Computed values

Formula, Space group, Case, Theory, Remark, Result
surface reaction CH₂C(O)CHC(CH)O_ads → CH₂C(O)CHCO_ads + CH_ads over Rh(111), -, -, r2SCAN+rVV10//rev-vdW-DF2, the same calculation in rev-vdW-DF2 missed its lab check; the slab's lower magnetic state isn't used, transition-state energy relative to the adsorbed reactant 0.52 eV
0.25 ML O(hcp)/Ru(0001)-(2×2), -, "Ga atom (bonded to 3 C, and to O of the surface) of intact adsorbed GaMe3, adsorbed at a surface density of 0.99 × 10¹⁴ per cm²", PBEsol ΔSCF on r2SCAN+rVV10 geometries, "not checked against measurements; at best metastable, as a reacted form is lower", "core-level Ga 2p3/2 binding-energy shift (relative to Ga bonded to 3 C in gaseous GaMe3, after adding the adsorbate-free surface's work function) -1.94 eV"
GaAs, F-43m, "Si substituting for As at the (110) antiphase boundary, translated along the interface relative to the ideal geometry, total charge -1", PBEsol on rescaled r2SCAN geometries (VASP), not checked against measurements, "ΔE_seg (site adjacent to the fault plane, nearest position, negative = segregation favored) -0.374 eV"
reconstructed hydroxylated (0001) surface of hexagonal La₂O₃ with 5.0 of its OH groups per nm² replaced by bromine, -, 1.20 nm² surface cell, r2SCAN+rVV10, "a rebuilt layer, which a real surface needn't reach; from a provisional projection", "pre-modification mean ICOHP of the back bonds to O that survive, at surface La that becomes bonded to 2 added Br -3.13 eV; post-modification mean ICOHP of surviving back bonds to O at surface La bonded to 2 added Br -3.02 eV"
amorphous InGaZnO₄ with a low mass density of 4.75 g cm⁻³, -, "O atom (bonded to 1 In, 1 Ga and 1 Zn; 3.17 Å from the defect) at an O vacancy (charge 0; the missing O was bonded to 3 In and 1 Ga; nearest metals In at 1.6 Å, In at 2.2 Å, In at 2.5 Å, Ga at 2.6 Å and Zn at 3.4 Å)", r2SCAN meta-GGA, not checked against measurements; a learned potential made the glass; with the core hole its sign may differ, initial-state O 1s core-level binding energy shift relative to the O average in the defect-free film -0.24 eV; change in the atom's initial-state O 1s binding energy on introducing the defect -0.13 eV
amorphous Ga-Zn oxide (Ga:Zn = 1:2), -, "Zn atom (bonded to 4 O; 3.53 Å from the defect) at an O vacancy holding one H (charge +1; as H on metal; the missing O was bonded to 4 Zn; nearest metals Zn at 1.8 Å, Zn at 2.0 Å, Zn at 2.5 Å, Zn at 3.0 Å and Ga at 3.0 Å)", LAK on r2SCAN geometries, such values missed their lab check; a learned potential made the glass, nuclear quadrupole coupling constant C_Q of ⁶⁷Zn 14.1 MHz
an isolated pair of neutral Be and Br atoms, -, "lowest electronic state found, classical scattering by the repulsive part of the potential, by centre-of-mass energy", scalar-relativistic r2SCAN, not checked against measurements, transport cross section at 100 eV 2.19 Å²; transport cross section at 300 eV 1.11 Å²; transport cross section at 1000 eV 0.475 Å²; transport cross section at 3000 eV 0.181 Å²
single Cu atom on suspended 1H-MoS₂ monolayer with a nearest opposite-face pair of S vacancies at 2% biaxial tension, -, at the transition state for crossing the sheet, r2SCAN+rVV10, -, absolute out-of-plane displacement from the sheet mid-plane 0.00 Å; Bader charge of Cu -0.49 e; Cu magnetic moment (Hirshfeld) 0.02 μ_B; net spin moment 1 μ_B; nearest-neighbour Cu–Mo distance 2.22 Å; distortion energy of the sheet 2.38 eV
acid ionization of [Cr(H₂O)₆]³⁺ in water to H⁺ and the conjugate base [Cr(OH)(H₂O)₅]²⁺, -, -, r2SCAN-D4/SMD//B3LYP-D4 with 12 explicit outer waters, the same calculation in ωB97M-V/SMD missed its lab check; the method's mean absolute error on like measurements is 2.6 log units, "dissociation constant (pKa, 25 °C) 0.3"
amorphous SiO2 with 4.1 OH per nm², -, "band of the C-H stretch of CH3 bonded to N (2 modes per cell) at the reacting site before the step O-H* + O-SiMe2(NMe2)* → (O)2SiMe2* + HNMe2 (earlier: SiMe2(NMe2)2 binds at O-H and loses NMe2 as HNMe2), 1.5 nm² cell", r2SCAN+rVV10, "one small patch, and a learned potential made the glass", mean internuclear distance r of the bonds taking part in the stretch 1.095 Å; bond-parallel Cartesian force constant k∥ between the two bonded atoms 29.2 eV/Å²
reaction Cu(cod)* → Cu* + cod* on Al-terminated θ-CuAl2(001), -, "cod: 1,5-cyclooctadiene", RPBE//rev-vdW-DF2, the saddle has no imaginary mode on a rigid slab; the surface itself rearranges, transition-state energy relative to the adsorbed reactant 0.58 eV
reaction TiBr4(g) + Si2Cl6(g) + 5 H2(g) → TiSi2(s) + 4 HBr(g) + 6 HCl(g), -, -, optB88-vdW//rev-vdW-DF2, "this method missed its lab check, putting depositions too far uphill", "reaction energy without zero-point or thermal corrections 8.38 eV; free energy change of the reaction at 200 °C, 1 bar of each gas 6.17 eV; free energy change of the reaction at 300 °C, 1 bar of each gas 5.73 eV; free energy change of the reaction at 400 °C, 1 bar of each gas 5.29 eV"
the reaction H2O* → OH* + H* on Mo(111), -, -, harmonic transition-state theory on RPBE//rev-vdW-DF2, -, "log10 of the rate constant of the forward reaction in s⁻¹ at 200 °C 8.2; log10 of the rate constant of the forward reaction in s⁻¹ at 300 °C 9.0; log10 of the rate constant of the forward reaction in s⁻¹ at 400 °C 9.5; log10 of the reverse rate coefficient in s⁻¹ per surface site at 300 °C, for unit coverages of the reacting species 0.5; log10 γ at 300 °C, γ = reaction probability per gas-surface collision -2.9"
C₂H₄ on Al/Rh-terminated RhAl(110), -, -, r2SCAN+rVV10//rev-vdW-DF2, the same calculation in rev-vdW-DF2 missed its lab check on binding energies, "harmonic ΔG_ads at 200 °C, 10 Pa -0.09 eV; harmonic ΔG_ads at 300 °C, 10 Pa 0.15 eV; harmonic ΔG_ads at 400 °C, 10 Pa 0.38 eV"
amorphous Ga-Zn oxide (Ga:Zn = 1:1), -, "O atom (bonded to 2 Ga and 2 Zn at 1.85 to 2.11 Å), defect-free, quenched sample 2", r2SCAN with semicore states, such values missed their lab check; a learned potential made the glass, ¹⁷O quadrupolar coupling constant C_Q 1.88 MHz
gas-phase dissociation PbMe → Pb + CH3, -, -, B2GP-PLYP-D3(BJ)//ωB97X-D3(BJ), not checked against measurements; an atom's spin-orbit lowering may be too small, bond dissociation energy at 0 K 1.58 eV
Al adatom on Al/Ti-terminated Cmmm Al2Ti(010), -, "no reconstruction, termination of lowest surface energy, lattice parameters a < b", DFT (PBEsol), the same calculation in r2SCAN missed its lab check on pure metals' adatoms, "migration barrier parallel to [100] 0.45 eV; diffusion activation energy parallel to [100], including the defect formation energy, for the stoichiometric crystal at 300 °C 1.41 eV; migration energy barrier transverse to [100] 0.45 eV; Q⊥ (E_f + Em) for diffusion perpendicular to [100], stoichiometric crystal at 300 °C 1.41 eV"
neutral Sr atom interacting with a neutral Hf atom in vacuum, -, lowest-energy spin-unrestricted solution found, scalar-relativistic r2SCAN, -, ⟨S²⟩ value at R = 0.35 Å 2.01; ⟨S²⟩ value at R = 0.4 Å 2.01; ⟨S²⟩ value at R = 0.45 Å 2.01; ⟨S²⟩ value at R = 0.5 Å 2.13; ⟨S²⟩ value at R = 0.6 Å 2.05; ⟨S²⟩ value at R = 0.7 Å 2.02
"V_O plus 2 N replacing 2 neighboring O, near the a-HfO₂/a-In₂O₃ heterointerface", -, "a-In₂O₃ side of interface 1, d = 2.4 Å", TASK, one site in one model; a metastable level in HSE06; the glass itself may hold the carrier; includes a wider rearrangement of the stack; the same calculation in HSE06 missed its lab check, "trap energy ET − EV for the +1/0 transition, with respect to the a-In₂O₃ valence band 0.74 eV"
surface reaction HBr(ads) → Br(ads) + H(ads) on hexagonal MoSi₂(10-11) with Si termination, -, -, optB88-vdW//rev-vdW-DF2, not checked against measurements; the surface itself rearranges, reaction energy at infinite separation of the adsorbed species -1.60 eV
a-Al₂O₃ (7.2 OH/nm²), -, "C atom (bonded to 3 H and C; one of 3 alike) of intact adsorbed tBuNH2, adsorbed at a surface density of 0.90 × 10¹⁴ per cm²", PBEsol ΔSCF on r2SCAN+rVV10 geometries, "not checked against measurements; one small patch, and a learned potential made the glass; the surface is metastable, as it has a lower form", core-level C 1s binding-energy shift (relative to C bonded to 3 H and C in gaseous tBuNH2) 0.17 eV
neutral Ti atom interacting with a neutral Ga atom in vacuum, -, lowest-energy spin-unrestricted solution found, scalar-relativistic r2SCAN, -, net unpaired electron count at an internuclear distance of 2 Å 5; net unpaired electron count at an internuclear distance of 2.2 Å 5
neutral Y atom interacting with a neutral Re atom in vacuum, -, "lowest-energy state found, μ > 0 for Re(δ+) polarity", scalar-relativistic r2SCAN, -, μ(R = 0.35 Å) -1.90 D; μ(R = 0.4 Å) -2.94 D; μ(R = 0.45 Å) -3.69 D; μ(R = 0.5 Å) 0.12 D; μ(R = 0.6 Å) 2.35 D; μ(R = 0.7 Å) 1.56 D
2H-phase WS₂ (P63/mmc) with 6.25% substitution of N for S (dopant density 2.3×10²¹ cm⁻³), -, "ordered uncharged dopants in a bulk layered crystal, r2SCAN+rVV10-optimized lattice of the undoped material, spin-orbit effects ignored", r2SCAN on r2SCAN+rVV10 geometries, not checked against measurements; its carriers are neither clearly free nor bound, host-core-aligned shift of the conduction band minimum (CBM) with doping 0.149 eV; Bloch spectral weight of the CB edge 87 %; N contribution to the conduction band minimum 0.7 %
rutile TiO₂, -, C-on-O substitution (C_O), DD-RSH-CAM, this charge state isn't settled, "nearest-neighbour C–O distance, charge state +6 1.26 Å; Δr(C) from the lattice site, q = +6 2.22 Å; nearest-neighbour C–Ti distance, charge state -2 1.88 Å; Δr(C) from the lattice site, q = -2 0.02 Å"
organosilicate glass (SiCOH) with CH3/Si = 2/3 (Si₂₇C₁₈O₄₅H₅₄ model), -, "reaction Si-CH3 + HCl → Si-Cl + CH4 of one molecule with one Si-CH3 bond, before reaction, with the molecule sitting by one 1.85 Å bond taken as typical, where the attacked silicon bonds to 3 O and 1 C and the departing carbon to 3 H and 1 Si, making angles of 108°, 112° and 113° with the bond", r2SCAN+rVV10, the glass is a bond-switching model, partial charge of the attacked silicon from Bader analysis 3.15 e; partial charge (Bader) on the leaving C -0.82 e; Bader charge of the molecule-derived Cl -0.41 e; Bader effective charge of the H atom that undergoes transfer 0.38 e
RuSi, Pm-3m, Si_Ru-V_Ru pair, DFT (PBEsol), the same calculation in r2SCAN missed its lab check on diffusion in compounds; may depend on the cell's size, "migration barrier 2.53 eV; Ea of diffusion including the defect formation energy, stoichiometric compound at 300 °C 6.24 eV; migration barrier relative to the lowest metastable state along the path 2.50 eV"
3C-SiC, F-43m, Al on C's site, DD-RSH-CAM, this method missed its lab check on levels, "zero-phonon line for hole capture in charge state -1 1.94 eV; lattice reorganization energy λ (h⁺ capture, initial q = -1) 0.35 eV; avg. phonon energy (h⁺ capture at q = -1) 80 meV; lower limit of the Huang-Rhys parameter for hole capture at q = -1 4.4; classical barrier ΔEb for non-radiative hole capture in the -1 charge state 1.77 eV; PL peak position for radiative hole capture by the -1 charge state 1.58 eV"
Ni segregant at the coincidence interface between Cu(111) and β-Si₃N₄(0001), -, "A = 0.50 nm² per solute, coincidence lattice of 9:1 surface meshes, azimuthal rotation 0°, Si₃N₄ strained by -0.3% and -0.3%", r2SCAN meta-GGA, "not checked against measurements; an idealized interface, with no sites tried inside the Si3N4; the conductor would break within itself first; the fracture surfaces are metastable", "E_seg^FS, solute from a bulk substitutional site in Cu to the Cu fracture surface (negative = binding) 0.00 eV"
monoclinic (P21/c) Hf0.5Zr0.5O2 with uncompensated vacancies on 3.12% of the O sites, -, "stress-free, one quasi-random Hf16Zr16O62 cell", DFT-LDA, not checked against measurements, "direction-averaged clamped-strain static permittivity 18.9; one third of the trace of the optical dielectric tensor 5.71; smallest eigenvalue of the static εr tensor at zero strain change 15.5; intermediate principal static dielectric constant at constant strain 19.4; ε_max^S (static, largest principal value) 21.9"
gas-phase dissociative ionization e⁻ + Htriaz → (CH3)2CHNN + NHiPr⁺ (rearranged) + 2 e⁻, -, "parent molecule: 1,3-diisopropyltriazene", B2GP-PLYP-D3(BJ)//ωB97X-D3(BJ), this method's mean absolute error is over its lab check's limit, thermodynamic energy threshold E_thr at 0 K 6.71 eV
vacant Si site near the SiO₂/Si(001) interface (structural model 3), -, "site bonded to 2 O + 2 Si, 0.6 Å into Si from interface 2", HISS, one site in one model; shallow levels aren't counted; includes a wider rearrangement of the stack, stable charge state at the Si VBM 1 e; charge state of lowest formation energy at the Si conduction band minimum 0.00 e